Simulation summary

Formula; Symmetry; System; Functional; Result
γ-TiAl; P4/mmm, #123; +3% biaxial strain in the (001) plane; LDA; lowest Γ-point phonon frequency excluding acoustic modes (imaginary reported as negative) 279.1 cm-1
KTaSe3; Pm-3m, #221; -; PBEsol; "mass per unit volume 5.896 g/cm³; mean nearest-neighbour distance 2.734 Å; cell length a 5.049 Å; average distance from the Se site to its 2 nearest neighbors 2.524 Å"